DFT results

The band of the rock of CH3 bonded to C (the highest in wavenumber of 3 such; one mode per cell) at the reacting site after the step O-SiMe3* + AlMe2(OiPr) → O-AlMe(OiPr)* + SiMe4 (earlier: SiMe3(NMe2) binds at O-H and loses NMe2 as HNMe2) on SiO2(101) (α-cristobalite, 4.9 single silanols/nm²) (1.6 nm² cell) was studied in r2SCAN+rVV10 (remark: not checked against measurements; the product may have lower forms), where its infrared intensity (per cell, field normal to the surface) equals 2.5 km/mol.
The band of the symmetric N-H stretch of hydrogen-bonded NH2 bonded to Si (2 modes per cell) at the reacting site before the step N-H* + SiMe3(NMe2) → N-SiMe3* + HNMe2 on β-Si3N4(10-10) with 4.5 NH2 and 4.5 NH per nm² (1.3 nm² cell) was studied in PBEsol (remark: not checked against measurements; rough, from few k-points), where its infrared intensity (per cell, summed over both in-plane directions) equals 570 km/mol.
The band of the rock of CH3 bonded to C (mixed with the twist of CH2 bonded to C and Zn; the higher in wavenumber of 2 such; one mode per cell) at the reacting site before the step O-H* + O-ZnEt* → (O)2Zn* + C2H6 (earlier: ZnEt2 binds at O-H and loses Et as C2H6) on amorphous InGaZnO4 with 6.9 OH/nm² (1.2 nm² cell) was studied in PBEsol (remark: not checked against measurements; one small patch, and a learned potential made the glass; rough, from few k-points), where its infrared intensity (per cell, summed over both in-plane directions) equals 2.8 km/mol.
The band of the antisymmetric deformation of CH3 bonded to O (mixed with the antisymmetric deformation of CH3 bonded to C; umbrella of CH3 bonded to O; 2 modes per cell) at the reacting site after the step Si-H* + Hf(MeCp)2Me(OMe) → Si-Hf(MeCp)2(OMe)* + CH4 on H-terminated Si(100)-(2×1) (one H per dimer atom) (1.2 nm² cell) was studied in PBEsol (remark: not checked against measurements; the product may have lower forms; rough, from few k-points), where its infrared intensity (per cell, summed over both in-plane directions) equals 24 km/mol.